Simulation summary

Ca3MgCu in P21/m
functional: DFT (r2SCAN)
field gradient Vzz (Mg): 0.47 ×10²¹ V/m²
field gradient's asymmetry (Mg): 0.95
quadrupole coupling size (Mg): 2.25 MHz
highest NQR line (Mg): 0.599 MHz
field gradient Vzz (Cu): -2.41 ×10²¹ V/m²
field gradient's asymmetry (Cu): 0.64